| formula | system | method | remark | result |
|---|---|---|---|---|
| a 3-atom Cu cluster on Si(111), with one H on each top Si atom | lowest form found, unreacted with the surface | r2SCAN+rVV10 | this method missed its lab check; an atom lies within the surface; includes the cost of raising sunken adatoms to the surface; includes a change of depth between the clusters; rests on an intact structure that is metastable against reacting with the surface | energy to detach one atom as an isolated adatom 0.66 eV |
| thermal-mode ALD Ni on Ni(111) (precursor: NiCl2, co-reactant: N2H4) | doses: 10 Pa for 2 s then 100 Pa for 10 s, with 5 s purges | a mean-field microkinetic model on r2SCAN+rVV10//rev-vdW-DF2 (worse than guessing on published processes) | this model missed its lab check; growth may be false or begin too cold, as the functionals may put it too far downhill; saturation is unsure, as dense layers rebuild the surface; no growth of Ni, with solid NiCl2 favoured | net Ni growth per cycle (200 °C) 0.13 atoms/nm² |
| Ir(C2H4)2(acac) adsorbed on Ir(211) precovered with 6.6 CH3 per nm² | 1.82 nm² cell, acac: acetylacetonate | rev-vdW-DF2 | - | net Bader charge on the adsorbate 0.06 e; work function change on adsorption -0.11 eV; highest harmonic wavenumber of the adsorbate 3101 cm-1 |
| amorphous In-Zn oxide (In:Zn = 2:1) | In atom (neighbours O at 2.11, 2.12, 2.21 and 2.22 Å; H at 1.79 Å; nearest metal In at 3.24 Å; 1.79 Å from the defect) at an O vacancy holding two H (charge +2; as one H on metal and a hydroxyl; the missing O was bonded to 4 In; nearest metals In at 1.9 Å, In at 2.4 Å, In at 2.5 Å, In at 2.9 Å and Zn at 3.5 Å) | r²SCAN | not checked against measurements; a learned potential made the glass; without the cell's charged background, about 0.2 eV higher per unit of positive charge; with the core hole its sign may differ | initial-state In 1s binding-energy shift (relative to its element's mean in the defect-free film) 0.44 eV; initial-state In 1s binding-energy shift (relative to the same atom without the defect) 0.68 eV |
| amorphous MgSiO3 | one Kr atom | r2SCAN+rVV10 | not checked against measurements; a learned potential made the glass; in some cells a lower path may be missing, or counted from a lower form of the glass, or one of the path's saddles is unconfirmed, so the barrier may be too low | barrier to permeation (highest point of the easiest path through the glass, relative to the free gas, median over 5 cells) 4.19 eV; barrier to permeation with zero-point energy (highest point of the easiest path through the glass, relative to the free gas, median over 5 cells) 4.21 eV; barrier to diffusion (highest point of the easiest path through the glass, relative to the lowest site, median over 5 cells) 3.77 eV; barrier to diffusion with zero-point energy (highest point of the easiest path through the glass, relative to the lowest site, median over 5 cells) 3.77 eV |
| single Pt adatom at a triangular-microfacet step edge (B step) on the (0001) face of Ru | - | RPBE | the same calculation in r2SCAN+rVV10 missed its lab check on metal adatoms | adsorption energy at the step's foot, from the free atom (negative if bound) -5.230 eV |
| monoclinic HfO2 | V(O)–N(O) center, 4-fold Hf-coordinated O site (mean distance 2.20 Å) and 3-fold Hf-coordinated O site (mean distance 2.08 Å), total magnetic moment 1 μB for q = +2 and 0 μB for q = +1, metastable configuration for q = +2 | r²SCAN | one charge is never the lowest (negative U); this method missed its lab check | transition level above valence band (+2/+1) 0.17 eV; transition level below conduction band (+2/+1) 4.41 eV |
| non-crystalline Ga2O3 | O atom (bonded to 3 Ga; 2.33 Å from the defect) at an O vacancy (charge +2; the missing O was bonded to 3 Ga; nearest metals Ga at 1.9 Å, Ga at 2.4 Å, Ga at 2.7 Å, Ga at 3.0 Å and Ga at 3.2 Å) | LAK on r2SCAN geometries | such values missed their lab check; a learned potential made the glass | quadrupole coupling C_Q of ¹⁷O 5.56 MHz |
| ML NbOI2 (NbOI2 structure) | at +4% strain along the halogen-bridged axis with the other axis held, in a form with no polar shift, on the polar form's lattice | GGA-PBEsol | not checked against measurements; it has no polar well | energy relative to the polar form 0.03 meV per 8-atom cell |
| ZrCp(NMe2)3 adsorbed on hydroxylated bixbyite In2O3(111), with 3.4 bridging OH per nm² | coverage 0.56 per nm², intact | r2SCAN+rVV10 | not checked against measurements; a bond of the surface opens | adsorption energy (negative if bound) -1.76 eV |
| hydroxylated alpha-phase Al2O3 (0001) with 15.3 × 10¹⁴ bridging OH groups per cm² | W atom (in C10H24N3W; bonded to 3 N, and to 3 O of the surface) of the adsorbed product of the step O-H* + W(NtBu)2(NMe2)2 → O-W(NtBu)2(NMe2)* + HNMe2, adsorbed at an areal density of 0.73/nm² | HSE06 ΔSCF on r2SCAN+rVV10 geometries | not checked against measurements; the product may have lower forms; less sure for a transition metal in a compound | core-level W 4f7/2 binding-energy shift (relative to W bonded to 4 N in gaseous W(NtBu)2(NMe2)2) -0.98 eV |
| dissociation of adsorbed CH3C(CH)CH3 into adsorbed CH3CCH3 and CH on the (110) surface of tetragonal MoSi2, Mo/Si-terminated | - | optB88-vdW//rev-vdW-DF2 | the same calculation in rev-vdW-DF2 missed its lab check; the barrier may be too low, as DFT didn't follow the whole path | activation barrier from the adsorbed reactant 0.64 eV |